Simulation summary

We ran r²SCAN+rVV10 on the reaction O-SiH2(NHtBu)* + NH3 → O-SiH2(NH2)* + tBuNH2 (co-reactant's ligand exchange; following O-H* + SiH2(NHtBu)2 → O-SiH2(NHtBu)* + tBuNH2; the grafted Si is bonded to one O of the surface) on α-cristobalite SiO2(101) with 4.9 single silanols per nm² (1.63 nm² cell) and found that its zero-point energy correction to the activation energy from the adsorbed state is -0.03 eV, its ΔZPE of the transition state relative to the separated reactants is 0.08 eV, its ΔE$_{ZPE}$ of adsorption, prior to reaction is 0.11 eV and its ZPE contribution to the overall reaction energy, with reactants and products both at infinite separation is 0.09 eV.

When an O vacancy (charge +1; the missing O was bonded to 3 Ga; nearest metals Ga at 1.8 Å, Ga at 1.8 Å, Ga at 2.1 Å, Ga at 3.6 Å and Ga at 3.7 Å) in amorphous In-Ga oxide (In:Ga = 1:5) is calculated with HSE06 on r²SCAN geometries (remark: not checked against measurements; a learned potential made the glass; this form is never the stable one in HSE06), the standard deviation of the complete electron paramagnetic resonance line shape from hyperfine coupling to indium, gallium and hydrogen nuclei is 102.8 mT, the standard deviation of the full EPR spectrum due to In, Ga and H hyperfine splittings excluding the largest-contributing nucleus is 10.9 mT and the unpaired-spin participation ratio relative to the cell size (about 180 atoms) is 0.029.

We ran r²SCAN+rVV10 on the etch step (*Ge)2(*GeCl)GeCl + H2O(g) → (*Ge)2(*GeCl)Ge(OH) + HCl(g) (H2O replacing Cl) on Cl-terminated Ge(100)-(2×1) (one Cl per dimer atom) (periodic slab with a lateral area of 1.28 nm²) (remark: its k-points omit Γ, so the gap may be too wide) and found that its calculated electronic gap of the starting thin slab model, counting surface states is 1.32 eV and its calculated thin-slab E$_{gap}$ incl. surface states after reaction and desorption of any volatile product is 1.32 eV.

We ran r²SCAN-D4//ωB97X-D3(BJ) on the gas-phase ligand exchange PtCl2(CO)2 + BH3 → PtHCl(CO)2 + BH2Cl (remark: not checked against measurements) and found that its singlet TS enthalpy relative to isolated reactants (T = 298 K) is -28.2 kJ mol⁻¹.

When an O atom (bonded to 3 In and 1 Zn; 2.97 Å from the defect) at an O vacancy holding one H (charge -1; as H on metal; the missing O was bonded to 1 In, 1 Ga and 1 Zn; nearest metals Ga at 1.4 Å, In at 1.8 Å, Zn at 2.2 Å, In at 3.2 Å and Zn at 3.3 Å) in amorphous In-Ga-Zn oxide (In:Ga:Zn = 4:2:3) is calculated with LAK on r²SCAN geometries (remark: such values missed their lab check; a learned potential made the glass; it may ionize in a larger cell; metals trap two of the electrons, and in HSE06 such forms are almost never as stable as charge +1), the nuclear quadrupole coupling constant C_Q of ¹⁷O is 1.48 MHz.

When wurtzite AlN with Mg on 8.33% of the cation sites and Hf on 8.33% of the cation sites ((0001) film at +3% biaxial strain, one quasi-random Al40Mg4Hf4N48 cell) is calculated with r²SCAN+rVV10 (remark: this method missed its lab check), the kt2 (electromechanical coupling) is 25.3 %.

When PtAl (P213) (0.2 at.% excess Al) is calculated with r²SCAN + transition-state theory with r²SCAN vibrations (remark: this method missed its lab check on diffusion in compounds; a lower path may exist), the -d ln D/d(1/k$_{BT}$) at 300 °C, D being the net-transport (not tracer) diffusivity of Al is 2.75 eV, the log₁₀(D / cm² s⁻¹) for net Al transport at 100 °C (non-tracer) is -42.2, the log₁₀(D / cm² s⁻¹) for net Al transport at 300 °C (non-tracer) is -29.2, the log₁₀(D / cm² s⁻¹) for net Al transport at 400 °C (non-tracer) is -25.6, the D$_0$ of Al for net transport (not tracer diffusion) is 9e-06 cm²/s and the diffusion activation volume of Al, net mass transport rather than tracer is 0.98 atomic volumes.

We ran ωB97M-V/C-PCM//B3LYP-D4 on Si–O bond cleavage in the silicon oxynitride cluster model Si(NHSiH$_3$)$_2$(OH)-OSiH$_3$ by HF$_2$⁻ in aqueous solution (with 3 extra explicit water molecules and 1 M etchant, via an associative route) (remark: this method missed its lab check) and found that its Gibbs free energy barrier at 25 °C (largest rise from the reactants or any preceding minimum) is 51.9 kJ mol⁻¹ and its log₁₀(k$_{TST}$/s⁻¹) per bond (25 °C, [etchant] = 1 M) is 3.7.

We ran PBE0-D3(BJ) on gaseous [AlH2Me]2 and found that its d$_{min}$(Al-H), central atom to ligand is 1.581 angstrom, its longest center-to-ligand Al-H distance is 1.743 angstrom, its Al-L bond length (L bound through C) is 1.946 angstrom, its intrinsic atomic orbital (IAO) charge of the central Al atom is 0.79 e, its Bader charge of the central Al atom is 2.27 e and its M···M distance (M = central atom) is 2.604 angstrom.

When Mg on Hf's site in HfZrO4 (Pc) (net spin 0 μB at charge 0 and 1 μB at charge -1) is calculated with DFT (r2SCAN) (remark: the same atoms are lower as another defect; one charge is never the lowest (negative U)), the mass-weighted displacement ΔQ between charge states 0 and -1 is 5.50 amu^½ Å and the maximum atomic displacement between charge states 0 and -1 is 0.93 angstrom.

When the aqueous cleavage of the Si-H bond of Si(OSiH3)3-H (a cluster model of silicon's native oxide) by two HF (3 further explicit waters, etchant at 1 mol/L, its parts already together, associative path) is calculated with PBE0-D3(BJ)/SMD//B3LYP-D4 (remark: this method missed its lab check; the change with temperature is unreliable), the log10 of the reaction rate per bond in 1/s from the Eyring equation at 80 °C with the preassociated etchant complex at 1 M is -2.3.

When the reaction chain-C6* → CCCC* + C2* on Si-terminated tetragonal WSi2(112) (chain-C6: a chain of bare carbon atoms) is calculated with rev-vdW-DF2, the carbon–carbon distance in the transition structure (bond being broken) is 2.41 angstrom, the modulus of the imaginary harmonic frequency of the transition structure on a rigid slab is 364 cm-1, the net QTAIM charge on the adsorbate in the transition state is -5.61 e and the ZPE(TS) − ZPE(reactant state) is -0.11 eV.